DFT results

Q: What does r2SCAN+rVV10//rev-vdW-DF2 give for the reaction AlH(CH3)2* → Al(CH3)2* + H* on Al/Sc-terminated Al3Sc(111) precovered with 10.3 Sc per nm² (1.16 nm² cell) (remark: the same calculation in rev-vdW-DF2 missed its lab check on clean surfaces' barriers; may include the slab's own magnetism)?
A: The energy of the activated complex relative to the reactant in the gas phase is -2.70 eV.

Q: What does RPBE//rev-vdW-DF2 give for the splitting of surface-bound TaF₅ into adsorbed TaF₄ and one fluorine adatom on the silicon-terminated (101̄2) face of TaSi₂ precovered with 6.5 iodine atoms per square nanometer (simulation cell of 1.53 nm² in the surface plane) (remark: the search may have missed a lower arrangement of the layer)?
A: The energy of the activated complex relative to the reactant in the gas phase is 2.10 eV.

Q: What does RPBE//rev-vdW-DF2 give for H₂(ad) → 2 H(ad) on the hfac-precovered Rh(211) surface, 2.2 hfac per nm² (1.78 nm² cell, hfac: hexafluoroacetylacetonate) (remark: the search may have missed a lower arrangement of the layer; any barrier to entering the layer is left out)?
A: The energy of the activated complex relative to the reactant in the gas phase is 0.15 eV.

Task: estimate the RPBE//rev-vdW-DF2 result for N₂H₄* → NH₂NH* + H* on Ir(211) precovered with 12.8 F/nm² (simulation cell of 1.09 nm² in the surface plane) (remark: any barrier to entering the layer is left out).
Answer: energy of the activated complex relative to the reactant in the gas phase -0.67 eV

Task: estimate the RPBE//rev-vdW-DF2 result for splitting of Zn(C₂H₅)₂* into Zn(C₂H₅)* and C₂H₅* on the (110) face of molybdenum with preadsorbed bromine at 5.3 × 10¹⁴ cm⁻² (simulation cell of 1.12 nm² in the surface plane) (remark: the layer rearranges into a higher form than its reference, and a lower one may exist; the top lies below the separated reactants or products).
Answer: energy of the activated complex relative to the reactant in the gas phase 0.54 eV and ΔΔE_TS (covered − clean, each vs. gas phase) 1.07 eV

Task: estimate the rev-vdW-DF2 result for RuH₂(PF₃)₄_ad → RuH₂(PF₃)₃_ad + PF₃_ad on H-precovered RuAl(100) (Al-term., 13.6 H_ad/nm²) (simulation cell of 1.61 nm² in the surface plane) (remark: this method missed its lab check on clean surfaces' barriers; any barrier to entering the layer is left out; only an estimate, as no saddle converged).
Answer: energy of the activated complex relative to the reactant in the gas phase -0.90 eV

Q: What does rev-vdW-DF2 give for the reaction Si3H8* → SiH3SiH2* + SiH3* on Si-terminated C54-TiSi2(111) precovered with 5.9 I per nm² (1.36 nm² cell) (remark: this method missed its lab check on clean surfaces' barriers; the layer has a lower arrangement that the search missed; the layer rearranges into a higher form than its reference, and a lower one may exist)?
A: The energy of the activated complex relative to the reactant in the gas phase is 0.74 eV.

Task: estimate the optB88-vdW//rev-vdW-DF2 result for the reaction TiCpCl3* → TiCpCl2* + Cl* on Al-terminated γ-TiAl(110) precovered with 17.5 Al per nm² (simulation cell of 1.37 nm² in the surface plane) (remark: the same calculation in rev-vdW-DF2 missed its lab check on clean surfaces' barriers).
Answer: energy of the activated complex relative to the reactant in the gas phase -1.26 eV

Task: estimate the r2SCAN+rVV10//rev-vdW-DF2 result for SiH₂I₂(ads) → SiH₂I(ads) + I(ads) on MoSi₂(112) (tetragonal, Si termination, Cl precoverage 8.1 nm⁻²) (simulation cell of 1.24 nm² in the surface plane) (remark: the same calculation in rev-vdW-DF2 missed its lab check on clean surfaces' barriers; the layer has a lower arrangement that the search missed; the surface itself rearranges; the layer rearranges into a higher form than its reference, and a lower one may exist; may include a further rebuilding of the surface; the barrier may be too low, as DFT didn't follow the whole path).
Answer: energy of the activated complex relative to the reactant in the gas phase 1.95 eV

Task: estimate the rev-vdW-DF2 result for the reaction Ru(CH2CHCHCH2)(PhEt)* → Ru(CH2CHCHCH)(PhEt)* + H* on Ru(10-11) (PhEt: ethylbenzene) (remark: this method missed its lab check).
Answer: energy of the activated complex relative to the reactant in the gas phase -4.70 eV

Task: estimate the RPBE//rev-vdW-DF2 result for the reaction RhF6* → RhF5* + F* on Si-terminated MnP-type RhSi(011) (axes b < a < c) precovered with 7.6 CH3 per nm² (simulation cell of 1.58 nm² in the surface plane) (remark: the layer rearranges into a higher form than its reference, and a lower one may exist; the search may have missed a lower arrangement of the layer; any barrier to entering the layer is left out).
Answer: energy of the activated complex relative to the reactant in the gas phase -2.36 eV

Task: estimate the RPBE//rev-vdW-DF2 result for SiH₃N(CH₃)₂* → N(CH₃)₂* + SiH₃* on Si/CoSi₂(111) (Si-terminated substrate, 16.1 added Si/nm²) (simulation cell of 1.12 nm² in the surface plane).
Answer: energy of the activated complex relative to the reactant in the gas phase 0.74 eV

Q: What does optB88-vdW//rev-vdW-DF2 give for the reaction AlH(CH3)2* → AlH(CH3)* + CH3* on Al-terminated Al3Ti(110) precovered with 15.0 F per nm² (1.4 nm² cell) (remark: the same calculation in rev-vdW-DF2 missed its lab check on clean surfaces' barriers; the layer has a lower arrangement that the search missed; the barrier may be too high, as the path starts above the reactants' lowest state; the saddle has no imaginary mode on a rigid slab; the surface itself rearranges; the layer rearranges into a higher form than its reference, and a lower one may exist; may include a further rebuilding of the surface; the saddle is mainly another motion than the bond's breaking)?
A: The energy of the activated complex relative to the reactant in the gas phase is 0.48 eV.

Q: What does r2SCAN+rVV10//rev-vdW-DF2 give for the reaction Cu(hfac)(cod)* → Cu(cyclo[CCH2CH2CHCHCH2CH2CH])(hfac)* + H* on Al-terminated θ-CuAl2(001) precovered with 1.6 hfac per nm² (1.83 nm² cell, cod: 1,5-cyclooctadiene, hfac: hexafluoroacetylacetonate) (remark: the same calculation in rev-vdW-DF2 missed its lab check on clean surfaces' barriers; the barrier may be far too high, as the path may not begin at the reactant's lowest pose; the surface itself rearranges; the layer rearranges into a higher form than its reference, and a lower one may exist)?
A: The energy of the activated complex relative to the reactant in the gas phase is -1.32 eV.

Q: What does RPBE//rev-vdW-DF2 give for the reaction SiH3N(CH3)2* → N(CH3)2* + SiH3* on Ru/Si-terminated CsCl-type RuSi(110) precovered with 16.5 Ru per nm² (simulation cell of 0.97 nm² in the surface plane) (remark: the program warned about an electronic state; the path may rise further; only an estimate, as no saddle converged; a reactant or product has no intact minimum; further bonds break past the saddle)?
A: The energy of the activated complex relative to the reactant in the gas phase is 0.24 eV.

Task: estimate the RPBE//rev-vdW-DF2 result for WOCl₄(ads) → WOCl₃(ads) + Cl(ads) on WSi₂(112) (tetragonal, Si termination, W precoverage 18.5 nm⁻²) (simulation cell of 1.24 nm² in the surface plane) (remark: the layer is metastable; further bonds break past the saddle; the top lies below the separated reactants or products).
Answer: energy of the activated complex relative to the reactant in the gas phase -5.44 eV